ScZrTaO6 (P42nm) by HSE06 hybrid DFT => computed lowest direct bandgap 5.118 eV
YScPd2(1 1 0) slab (Fm-3m), 7.1 Å slab by r2SCAN meta-GGA => density of states N(E) averaged over approximately EF ± 0.2 eV 0.651 states/eV per atom
Y8Sb3Te4 (C2/m), Bi_Sb (site 1 of 2), site fraction 1/6 by r2SCAN meta-GGA => lattice parameter along the a axis 12.24 Å, b-axis length 12.26 Å, cell parameter along the c axis 8.643 Å, mean dopant–neighbour distance over the 6 closest atoms 3.065 Å, relative change in volume per atom 0.397 %
PdGeS3 (C2/m), Si_Ge, site fraction 1/6 by r²SCAN+rVV10 => substitution energy E_sub -0.99 eV
LaYCu2(1 1 0) slab (Fm-3m), 9.9 Å slab by PET-OMat-S (machine-learned potential) => E_surf 0.70 J/m²
Pd3Au2Al(0 1 0) slab (Cmmm), 12.4 Å slab by DFT-LDA => workfunction 5.10 eV
Mg2Si(10-10) slab (P-62m), 12.2 Å slab by mTASK => density of states N(E) averaged over approximately EF ± 0.2 eV 0.139 states/eV per atom
Ti6CuZn (P4/mmm) by DFT (PBEsol) => density of states N(E) averaged over approximately EF ± 0.4 eV 1.344 states/eV per atom
Ga3PAsSb (Cmc21) by WC (remark: doubtful: the gap is so narrow that the bands may be inverted) => electron effective mass m* 0.04 m_0
Ga3TeSeS, Al substituting for Ga (next to 1 Ga, 1 S and 2 Te) in a sheet, 8.33% Al by HSE06 hybrid DFT => computed max. energy gap near EF 2.302 eV, computed energy gap between occupied and unoccupied states 2.302 eV
Sr3Ca4 (I4/mmm) by r2SCAN meta-GGA => lattice parameter along the a axis 4.658 Å, cell parameter along the c axis 31.38 Å
Pt3Pd13 (Amm2), Zn_Pd (site 2 of 7), site fraction 1/26 by r2SCAN meta-GGA => density of states N(E) averaged over approximately EF ± 0.4 eV 1.473 states/eV per atom
In2Ga3PSb4 (Cm), Sn_Sb (next to 1 Ga and 3 In), site fraction 1/12 by r2SCAN meta-GGA => lattice parameter along the a axis 7.499 Å, b-axis length 4.368 Å, cell parameter along the c axis 18.18 Å, mean dopant–neighbour distance over the 4 closest atoms 2.702 Å, relative change in volume per atom -0.219 %
Mg3Ge2(1 0 0) slab (P43212), 10.6 Å slab by r2SCAN meta-GGA (remark: doubtful: it includes the strain energy of another functional's geometry) => E_surf 0.64 J/m²
YSnSe2O (Cmme), Zr_Y, site fraction 1/6 by rVV10 => density of states N(E) averaged over approximately EF ± 0.4 eV 0.154 states/eV per atom
Cs2CuAuI6 (I4/mmm), (100) surface, 4.0 Å film by PET-OMat-S+D3(BJ) (machine-learned potential) => E_surf 0.20 J/m²